We ran r2SCAN+rVV10 on rescaled rev-vdW-DF2 geometries on interstitial hydrogen just below the silicon-terminated (011) surface of PtSi (axes b < a < c, 1.3 H atoms/nm², most stable site 2.37 to 4.73 Å deep) (remark: the same calculation in rev-vdW-DF2 missed its lab check on pure metals; reference state: run without spin, though it may be magnetic) and found that its relative energy (on-surface hydrogen taken as zero) is 2.23 eV.

We ran RPBE on rescaled rev-vdW-DF2 geometries on subsurface interstitial H under the Ru(0001) surface (the most weakly bound atom of an adsorbed layer of 15.7 H atoms/nm² (9 per cell), with the others left on the surface, most stable site up to 2.15 Å deep) (remark: the same calculation in rev-vdW-DF2 missed its lab check on pure metals) and found that its relative energy (on-surface hydrogen taken as zero) is 0.82 eV.

We ran BEEF-vdW on rescaled rev-vdW-DF2 geometries on interstitially dissolved hydrogen just under the stepped (321) face of molybdenum (least strongly bound atom of the H adlayer (10.8 nm⁻², 6 per cell), lowest-energy site at a depth of up to 2.15 Å, other adatoms remaining on the surface) (remark: the same calculation in rev-vdW-DF2 missed its lab check on pure metals) and found that its relative energy (on-surface hydrogen taken as zero) is 1.08 eV.

When interstitial hydrogen just below the aluminum-terminated (100) surface of RuAl (least strongly bound atom of the H adlayer (9.8 nm⁻², 7 per cell), lowest-energy site at a depth of up to 2.15 Å, other adatoms remaining on the surface) is calculated with BEEF-vdW on rescaled rev-vdW-DF2 geometries (remark: the same calculation in rev-vdW-DF2 missed its lab check on pure metals), the relative energy (on-surface hydrogen taken as zero) is 0.85 eV.